Calculated properties

crystal & system & method & remark & result \\
\hline
a-Ga-Zn-O (cation ratio Ga:Zn = 1:1) & O atom (bonded to 1 Ga and 3 Zn; 3.50 Å from the defect) at an O vacancy (charge +2; the missing O was bonded to 2 Ga and 1 Zn; nearest metals Ga at 2.0 Å, Ga at 2.1 Å, Zn at 2.5 Å, Ga at 3.3 Å and Ga at 3.4 Å) & HSE06 on r²SCAN geometries & such values missed their lab check; a learned potential made the glass & ¹⁷O C_Q 1.33 MHz \\
a-InGaZnO (In:Ga:Zn = 5:1:6) & O atom (bonded to 2 In and 2 Ga; 2.78 Å from the defect) at interstitial H (charge -1; as H on metal; nearest metals Zn at 1.6 Å, In at 2.6 Å, Zn at 2.7 Å, Ga at 3.1 Å and Zn at 3.1 Å) & HSE06 on r²SCAN geometries & such values missed their lab check; a learned potential made the glass; usually not the lowest form at this charge; includes a lasting rearrangement of the glass & ¹⁷O C_Q 3.59 MHz \\
a-In-Ga-O (cation ratio In:Ga = 1:1) & O atom (bonded to 2 In and 2 Ga; 3.35 Å from the defect) at an O vacancy holding one H (charge -1; as H on metal; the missing O was bonded to 2 In and 2 Ga; nearest metals Ga at 2.3 Å, In at 2.3 Å, Ga at 2.5 Å, In at 2.7 Å and Ga at 2.8 Å) & HSE06 on r²SCAN geometries & such values missed their lab check; a learned potential made the glass; it may ionize in a larger cell; metals trap two of the electrons, and in HSE06 such forms are almost never as stable as charge +1 & ¹⁷O C_Q -3.49 MHz \\
a-InGaZnO (In:Ga:Zn = 3:1:1) & O atom (bonded to 1 In, 1 Ga and 1 Zn; 2.81 Å from the defect) at an O vacancy (charge 0; the missing O was bonded to 2 In and 2 Zn; nearest metals Zn at 1.5 Å, In at 1.9 Å, In at 2.3 Å, Zn at 2.3 Å and Zn at 3.5 Å) & r²SCAN & such values missed their lab check; a learned potential made the glass; it may ionize in a larger cell; the sign means little, as η is near 1 & ¹⁷O C_Q -2.87 MHz; asymmetry η$_Q$ of the quadrupole coupling tensor 0.99 \\
amorphous In-Zn oxide (In:Zn = 1:1) & O atom (bonded to 1 In and 3 Zn; 2.88 Å from the defect) at an O vacancy holding two H (charge 0; as two H on metals; the missing O was bonded to 3 In; nearest metals In at 1.9 Å, In at 2.3 Å, In at 2.4 Å, Zn at 3.2 Å and Zn at 3.3 Å) & LAK on r²SCAN geometries & such values missed their lab check; a learned potential made the glass; includes a lasting rearrangement of the glass & ¹⁷O C_Q 1.26 MHz \\
amorphous In-Ga-Zn oxide (In:Ga:Zn = 2:1:2) & O atom (bonded to 2 In and 2 Zn; 2.63 Å from the defect) at an O vacancy holding two H (charge 0; as two H on metals; the missing O was bonded to 2 In and 1 Zn; nearest metals Zn at 2.0 Å, In at 2.1 Å, Zn at 2.9 Å, In at 3.1 Å and Zn at 3.4 Å) & HSE06 on r²SCAN geometries & such values missed their lab check; a learned potential made the glass; includes a lasting rearrangement of the glass & ¹⁷O C_Q 1.53 MHz \\
a-InGaZnO (In:Ga:Zn = 1:1:2) & O atom (bonded to 2 In and 1 Zn; 3.49 Å from the defect) at an O vacancy with one H 3.1 Å away (charge -1; as H on metal; the missing O was bonded to 1 In, 1 Ga and 2 Zn; the metals nearest to the vacant site are In at 1.7 Å, In at 2.1 Å, Zn at 2.2 Å, Ga at 2.7 Å and Zn at 3.2 Å) & r²SCAN & such values missed their lab check; a learned potential made the glass; metals trap two of the electrons, and in HSE06 such forms are almost never as stable as charge +1; includes a lasting rearrangement of the glass & ¹⁷O C_Q 2.78 MHz; asymmetry η$_Q$ of the quadrupole coupling tensor 0.08 \\
amorphous In-Ga-Zn oxide (In:Ga:Zn = 10:1:1) & O atom (neighbours In at 2.04 Å (which has 5 O), In at 2.07 Å (5 O), In at 2.15 Å (6 O); 2.74 Å from the defect) at an O vacancy holding one H (charge -1; as H on metal; the missing O was bonded to 3 In and 1 Zn; nearest metals In at 2.1 Å, In at 2.1 Å, Zn at 2.2 Å, In at 2.6 Å and Zn at 3.7 Å) & LAK on r²SCAN geometries & such values missed their lab check; a learned potential made the glass; it may ionize in a larger cell; metals trap two of the electrons, and in HSE06 such forms are almost never as stable as charge +1; the sign means little, as η is near 1 & ¹⁷O C_Q -4.17 MHz; asymmetry η$_Q$ of the quadrupole coupling tensor 0.99 \\
low-density a-InGaZnO$_4$ (ρ = 4.75 g/cm³) & O atom (bonded to 1 In, 1 Ga and 1 Zn; 3.30 Å from the defect) at two interstitial H from a split H2 (charge 0; as one H on metal and a hydroxyl; the metals nearest to either H are Zn at 1.9 Å, In at 1.9 Å, Ga at 2.4 Å, In at 2.5 Å and Zn at 3.2 Å) & r²SCAN & such values missed their lab check; a learned potential made the glass & ¹⁷O C_Q 4.57 MHz; asymmetry η$_Q$ of the quadrupole coupling tensor 0.56 \\
a-InGaZnO (In:Ga:Zn = 1:4:1) & O atom (bonded to 2 In and 2 Ga; 3.84 Å from the defect) at interstitial H (charge +1; as a hydroxyl; nearest metals Ga at 2.3 Å, Zn at 2.3 Å, Ga at 2.4 Å, Ga at 2.5 Å and In at 2.8 Å) & LAK on r²SCAN geometries & such values missed their lab check; a learned potential made the glass & ¹⁷O C_Q 2.21 MHz \\
amorphous In-Ga-Zn oxide (In:Ga:Zn = 2:1:3) & O atom (bonded to 1 In, 1 Ga and 2 Zn at 1.93 to 2.13 Å), defect-free, quenched sample 3 & r²SCAN & such values missed their lab check; a learned potential made the glass & ¹⁷O C_Q 1.88 MHz; asymmetry η$_Q$ of the quadrupole coupling tensor 0.86 \\
a-InGaZnO (In:Ga:Zn = 1:2:1) & O atom (bonded to 2 Ga and 1 Zn; 3.33 Å from the defect) at interstitial H (charge +1; as a hydroxyl; nearest metals Ga at 2.5 Å, Ga at 2.5 Å, Zn at 2.9 Å, In at 3.0 Å and In at 4.0 Å) & LAK on r²SCAN geometries & such values missed their lab check; a learned potential made the glass; includes a lasting rearrangement of the glass; the sign means little, as η is near 1 & ¹⁷O C_Q -4.58 MHz \\
amorphous In-Ga oxide (In:Ga = 1:5) & O atom (bonded to 1 In and 2 Ga at 1.86 to 2.13 Å), defect-free, quenched sample 3 & HSE06 on r²SCAN geometries & such values missed their lab check; a learned potential made the glass & ¹⁷O C_Q 6.13 MHz \\
amorphous In-Ga-Zn oxide (In:Ga:Zn = 1:3:2) & O atom (bonded to 1 In, 1 Ga and 2 Zn at 1.88 to 2.13 Å), defect-free, quenched sample 6 & r²SCAN & such values missed their lab check; a learned potential made the glass & ¹⁷O C_Q 1.85 MHz; asymmetry η$_Q$ of the quadrupole coupling tensor 0.75 \\
a-Ga-Zn-O (cation ratio Ga:Zn = 2:1) & O atom (bonded to 3 Ga and 1 Zn; 3.51 Å from the defect) at an O vacancy holding two H (charge 0; as two H on metals; the missing O was bonded to 2 Ga and 1 Zn; nearest metals Ga at 1.7 Å, Zn at 1.8 Å, Ga at 2.1 Å, Ga at 3.0 Å and Ga at 3.3 Å) & r²SCAN & such values missed their lab check; a learned potential made the glass & ¹⁷O C_Q 2.58 MHz; asymmetry η$_Q$ of the quadrupole coupling tensor 0.79 \\
amorphous-phase In$_2$O$_3$ & O atom (bonded to 4 In; 3.00 Å from the defect) at interstitial H (charge -1; as a hydroxyl; nearest metals In at 2.5 Å, In at 2.6 Å, In at 2.8 Å, In at 2.9 Å and In at 3.3 Å) & r²SCAN & such values missed their lab check; a learned potential made the glass; it may ionize in a larger cell; metals trap two of the electrons, and in HSE06 such forms are almost never as stable as charge +1 & ¹⁷O C_Q -2.35 MHz; asymmetry η$_Q$ of the quadrupole coupling tensor 0.50 \\